Computed values

ordered Ga0.5Al0.5BN2 (Amm2), biaxially strained by -1.6% in the (001) plane by HSE06+BSE -> refractive index n at 589 nm with electron-hole interaction 2.289
GaSbO3 (R3m), at a pressure of 1.5 GPa by SG4 -> low-frequency dielectric constant 17.1